Calculated properties

| Crystal | System | Theory | Remark | Result |
|---|---|---|---|---|
| the first intermediate in the aqueous oxidation of the Si-Sn bond of SiF3-SnH3 (a cluster model of SiGeSn) by HO2⁻ | 3 further explicit waters, etchant at 1 mol/L, multistep oxidation; at this point: adduct | B3LYP-D4/C-PCM | - | d(Si–Sn) for the bond to the leaving group 2.584 Å; internuclear separation R(Si–O) of the new bond 1.667 Å; angle θ between the newly formed bond and the bond to the leaving group (LG) 125 degrees |
| (0001)-cut slab of B4 (wurtzite, P63mc) AlN with 4 cationic layers and vacuum on both sides | 2×2 periodicity, ion pairs adsorbed at 3 per 33 Å², OH⁻ on the positive side and H⁺ on the negative side | one-shot HSE06 on r²SCAN+rVV10 orbitals and geometries | not checked against measurements; rough, as the bare film leaves this phase | E$_{ads}$ per charge pair put on the faces of the bare film by taking up H$_{2}$O (negative if favourable) -3.129 eV |
| gaseous SnBr2I | name: dibromoiodotin | r²SCAN-D4//ωB97X-D3(BJ) | not checked against measurements | vertical ionization energy 8.70 eV; IP_ad 8.13 eV; electron affinity E(optimized neutral) − E(optimized anion) 3.85 eV |
| 4H-SiC | Rh replacing Si ($\mathrm{Rh_{Si}}$), Si_h site, net magnetic moment 0 μB when the charge is +1 and 1 μB when it is 0 | HSE06 + one-dimensional multiphonon theory | from an extrapolated curve; other routes probably dominate; such values missed their lab check badly, and real capture can be far faster | direct multiphonon-emission cross section for conduction-band electron capture at 300 K, q = +1 5.7e-20 cm²; direct multiphonon-emission cross section for conduction-band electron capture at 150 K, q = +1 5.8e-20 cm²; direct multiphonon-emission cross section for conduction-band electron capture at 450 K, q = +1 1.1e-19 cm²; electron trapping coefficient at 300 K via direct multiphonon emission, trap charge state +1 prior to capture 1.1e-12 cm³/s; activation energy of the electron capture cross-section near 300 K, charge state +1 0.02 eV |
| a free-standing (001) film of 6 cation layers cut from polar orthorhombic (Pca21) Hf0.5Zr0.5O2 | polar axis c, Hf and Zr in alternate planes, 1×2 cell, with 2 × (OH⁻ added on the positive face and H⁺ added on the negative face), doped with 1 La for Hf and 1 interstitial H per 53 Å² cell, dopants in the outermost cation layer at the polarization's positive face | one-shot HSE06 on r²SCAN+rVV10 orbitals and geometries | not checked against measurements; sensitive to the arrangement of H; the k-mesh can miss a band edge | ionization potential (IP) on the positive-polarization side 6.90 eV; ionization energy (IE) at the face with negative polarization charge 6.47 eV; electron affinity of the positive polar surface 1.74 eV; electron affinity E$_{vac}$ − E$_{C}$ on the side with negative bound polarization charge 1.31 eV; theoretical band gap E$_{g}$ (counting any surface states) 5.15 eV |
| antipolar orthorhombic (Pbca) HfO$_{2}$ co-doped with 6.25 cat.% Gd and 6.25 cat.% Nb | zero pressure, one Hf$_{28}$Gd$_{2}$Nb$_{2}$O$_{64}$ SQS | r²SCAN+rVV10 | - | effective coordination number of oxygen 3.4; mean bond distance of O to its bonded neighbours 2.131 Å |
| gas-phase DEA reaction e⁻ + SiCl → Si + Cl⁻ | - | CCSD(T)//ωB97X-D3(BJ) | not checked against measurements | thermodynamic threshold (T = 0 K) 0.80 eV |
| amorphous In-Ga-Zn oxide (In:Ga:Zn = 1:1:4) | metal with a share of the trapped electrons at interstitial H (charge -1; with two electrons trapped on metals) | r²SCAN ΔSCF | not checked against measurements; a learned potential made the glass; some sites may ionize in a larger cell; some sites aren't minima in HSE06; some sites include a lasting rearrangement of the glass; most sites are probably less stable than at charge +1 | 1σ spread of the In 3d core-level binding-energy shift over 16 sites where that atom is In 0.19 eV |
| Hf$_{0.5}$Zr$_{0.5}$O$_{2}$ + 3.12 at.% Be (cation basis), orthorhombic Pbca, antipolar, with 1.56% of O sites empty to balance the dopant charge | zero pressure, one Zr$_{16}$Hf$_{15}$BeO$_{63}$ SQS | r²SCAN+rVV10 | - | effective coordination number of oxygen 3.3; mean bond distance of O to its bonded neighbours 2.107 Å |
| attack by HF(aq) on the SiON model cluster Si(NHSiH$_{3}$)(OSiH$_{3}$)(OH)-NHSiH$_{3}$ with rupture of the Si–N bond | 3 additional explicit water molecules, 1 M etchant, associative mechanism | ωB97M-V/SMD//B3LYP-D4 | this method missed its lab check; ωB97M-V's Si-N barriers are far below those from measured etch rates | Gibbs free energy barrier at 25 °C (largest rise from the reactants or any preceding minimum) 51.8 kJ/mol; log10 of the Eyring rate constant per bond (s⁻¹) at 25 °C and 1 M etchant 3.7; decimal logarithm of the second-order Eyring rate coefficient per bond in dm³ mol⁻¹ s⁻¹ at 25 °C and infinite dilution 3.7 |
| gas-phase ligand exchange Ir(acac)(CO)2 + SiH3N(CH3)2 → Ir(N(CH3)2)(CO)2 + SiH3OC(CH3)(CHC(CH3)(O)) | acac: acetylacetonate | r²SCAN-D4//ωB97X-D3(BJ) | not checked against measurements; a far lower saddle may exist | TS enthalpy at 298 K relative to separated reactants (singlet pathway, step 2 of 2) 71.4 kJ/mol |
| clean TiN(100) surface | surface Ti atom (bonded to 5 N, and to Sn of the adsorbate; 0.1 Å below the adsorbate-free surface's top heavy atom) beside reacted Sn(NMe2)4 (split into C6H18N3Sn (on Ti) and C2H6N (on Ti)), coverage 0.86 × 10¹⁴ cm⁻² | r²SCAN ΔSCF on r²SCAN+rVV10 geometries | its lab check passed, but had no case like this; its calibration, in a metal, may not carry over; other products may be lower | Ti 2p3/2 BE (vs. E$_{F}$, one-point calibration to experiment) 454.70 eV |
| a-InZnO (In:Zn = 1:3) | In atom (neighbours O at 2.07, 2.11, 2.12, 2.17 and 2.17 Å; nearest metal Zn at 2.95 Å; 3.2 Å from the defect) at interstitial H (charge 0; as H on metal; nearest metals Zn at 1.9 Å, Zn at 2.2 Å, Zn at 2.7 Å, Zn at 2.7 Å and Zn at 2.9 Å) | r²SCAN | a learned potential made the glass; this form is never the stable one in HSE06 | s contribution to the local spin moment in the PAW sphere -0.001 electrons; p spin population ρ$_{p}$ inside the atom's PAW sphere -0.001 electrons; d-projected spin population within the atomic PAW sphere 0.000 electrons |
| gas-phase cleavage of the parent ion ZnHF⁺ into the fragment ion ZnH⁺ and atomic F | - | ωB97M-V//ωB97X-D3(BJ) | not checked against measurements | D(0 K) 1.04 eV |
| Si(001) with an overlayer of SiO$_{2}$ (model 2) | Si atom (bonded to 2 O at 1.59 to 1.61 Å, 1 F at 1.61 Å and 1 Si at 2.38 Å; bonded to the added F; 0.6 Å into the Si from the interface) at a regular Si-Si bond with added 2 F (charge 0; 1.1 Å into the Si from the interface) in a stack | r²SCAN ΔSCF on HSE06 geometries | atoms' shifts narrowly missed their lab check; one small model of the interface; the frozen core made Si's shifts 12% too large in test molecules | defect-induced shift in the Si 2p binding energy of the same atom 1.02 eV |
| Langmuir–Hinshelwood step MoCl$_{4}$* + Si* → MoCl$_{3}$* + SiCl* on the (110) surface of Mo precovered with 10.7 Si per nm² | supercell area of 1.12 nm² | rev-vdW-DF2 | the saddle has no imaginary mode on a rigid slab; the surface itself rearranges | TS Mo···Cl distance (bond cleavage) 2.70 Å; length of the forming Cl-Si bond in the transition state 2.89 Å; net atomic Bader charges summed over the adsorbate in the transition state -1.46 e; zero-point energy correction to the forward activation energy 0.01 eV |